First-principles data

Compound  Space group  System  Functional  Remark  Result
m-hafnium dioxide  -  selenium-on-oxygen substitution (SeO), 4-coordinate O site, mean O–Hf bond length 2.20 Å, spin-only moments 0 μB (charge +4) and 1 μB (charge +3), charge +3 in a higher-lying local minimum  HSE  it has rearranged away from the named sites; one charge is never the lowest (negative U); the host also self-traps holes; such barriers missed their lab check, and real ones can be far lower  classical capture barrier from the configuration-coordinate curves (hole capture at charge +3) 0.04 eV; Marcus capture barrier (hole capture at charge +3) 0.04 eV
beta-trisilicon tetranitride  P6$_{3}$/m, No. 176  nitrogen-site vacancy (VN), 3-coordinate N site, mean N–Si bond length 1.73 Å, spin-only moments 0 μB (charge +3) and 1 μB (charge +2)  r²SCAN  one charge is never the lowest (negative U); the carrier changes its orbital on the way; from an extrapolated curve; such barriers missed their lab check, and real ones can be far lower  classical capture barrier from the configuration-coordinate curves (electron capture at charge +3) 0.98 eV